- N_i in a supercell of m-HfO2(010) between TiN(001) electrode slabs, 2.1 Å from the electrode's outer plane at interface 1, 9.4×10¹³ per cm²: PBEsol (remark: one site in one model; the defect moves or rebonds away from this site; includes a wider rearrangement of the stack; not checked against measurements) formation energy with the electron reservoir at the electrode Fermi level and N2 molecules as the atomic reservoir -3.01 eV